At the HSE06-D3(BJ)//r2SCAN+rVV10 with a CCSD(T) cluster correction level, the etch step (*O)3SiF + HCl(g) + NH3(g) → (*O)2SiClF + *OH + NH3(g) (HCl breaking the Si-O back bond, with NH3 as the proton's relay) on amorphous SiO₂ with a surface OH density of 4.1 nm⁻² (Si site, starting coordination 1 F (1.58 Å) + 3 O (1.60, 1.61, 1.63 Å), rupture of the 1.63 Å bond, lateral cell area 1.45 nm²) (remark: r2SCAN+rVV10 missed its lab check on barriers; a higher saddle may lie on the way; one patch of a glass that a learned potential made; one site of one small amorphous model; the reference surface relaxed to a lower form; the saddle covers only a later part of the step; the surface is metastable, as it has a lower form) shows an energy of the transition state with respect to the infinitely separated reactants of 0.14 eV.
At the PBE0-D3(BJ) on r2SCAN+rVV10 geometries level, the reaction Ge-O + NH3 → Ge-NH2 + H-O of one molecule with one Ge-O bond in a-GeO₂ (single typical site: bond length 1.77 Å, Ge under attack with 4 O neighbors, departing O with 2 Ge neighbors and a bond angle of 113°) (remark: barely checked against measurements; a learned potential made the glass; other bonds change too; probably about 0.2 eV too low, to judge by coupled cluster on molecules; the attacked bond doesn't fully break) shows a reaction barrier measured from the free molecule and the empty glass of 1.15 eV.
According to r2SCAN+rVV10, the reaction Si-O + NH3 → Si-NH2 + H-O of one molecule with one Si-O bond in a-Zn₂SiO₄ (one typical bond, r(Si–O) = 1.64 Å, CN(attacked Si) = 4 O, CN(leaving O) = 1 Si + 2 Zn, θ at O = 121°, 125° relative to the bond) (remark: barely checked against measurements; a learned potential made the glass; other bonds change too; probably about 0.2 eV too low, to judge by coupled cluster on molecules; the search is unsure in glasses with a metal; the highest of 2 saddles; a higher saddle may lie on the way) has a reaction barrier measured from the free molecule and the empty glass of 2.18 eV.
According to rev-vdW-DF2 on r2SCAN+rVV10 geometries, the reaction As-As + H2 → As-H + H-As of one molecule with one As-As bond in a-As₂Se₃ (at one 2.51 Å bond picked for a low transition state and as typical, with the attacked As bonded to 1 Se and 2 As, and the leaving As to 2 Se and 1 As at angles of 89° and 107° to the bond) (remark: barely checked against measurements; a learned potential made the glass; other bonds change too; probably about 0.2 eV too low, to judge by coupled cluster on molecules) has a reaction barrier measured from the free molecule and the empty glass of 1.80 eV and an activation energy relative to the molecule's lowest-energy state next to the bond of 1.70 eV.